DFT (PBEsol) run on Al1 Ga1 P2 (#8), +1.6% biaxial strain in the (001) plane, other dimensions held finished: lowest zone-centre optic mode frequency (negative when imaginary) = 85.93 cm^-1, mean high-frequency relative permittivity = 9.585, static refractive index n(0) averaged over directions = 3.096
PET-OMat-S (machine-learned potential) run on Se1 Sn2 Te1 (#166) finished: volume = 30.2 Å^3/atom
r2SCAN meta-GGA run on Al2 Co1 Ni1 (#123) finished: density of states within about 0.2 eV of the Fermi energy = 0.509 states/eV per atom, mean Fermi velocity ⟨vF⟩ = 4.049 10⁵ m/s
DFT (PBEsol) run on O1 Sn1, 2D sheet, +2.4% uniaxial strain in its plane, at right angles to a shortest lattice vector finished: elastic strain energy = -0.363 meV atom⁻¹, uniaxial stress (tension positive) = -0.088 N/m
DFT (PBE) run on Ag2 Hg1 O2 (#139) (remark: without LO-TO splitting) finished: highest phonon wavenumber at q = 0 (without LO–TO splitting) = 465 cm^-1
DFT-LDA run on Mn2 O6 Ti1 Zr1 (#146) (remark: not the ground state) finished: CBM effective mass = 2.11 m₀
DFT (PBEsol) run on L12 LaPd3 finished: bulk modulus = 131 GPa
DFT (PBE) run on Al2 O6 Sr1 Zr1 (#123), at 8 GPa finished: reciprocal of the direction-averaged inverse hole effective mass = 0.780 m₀
r2SCAN meta-GGA run on Ga1 N6 Y5 (#38) finished: volumetric mass density = 5.105 g/cm^3, average nearest-neighbor distance = 2.215 Å, lattice parameter along the a axis = 4.873 Å, cell length b = 3.884 Å, lattice parameter c = 20.57 Å, average Y-site bond length (5 nearest neighbors) = 2.350 Å
DFT (PBE) run on Au1 In1 (#156), -3% biaxial strain in the (0001) plane, other dimensions held finished: calculated electronic band gap = 0.00 eV; vs measured: unstrained Au1 In1 (phase not stated): band gap 0 eV (a metal, no gap)
DFT-LDA run on Al1 Ga1 S6 Sc2 (#146) finished: CBM effective mass = 0.98 m₀
DFT-LDA run on MgZnBr4, sheet finished: electron affinity (EA) = 3.75 eV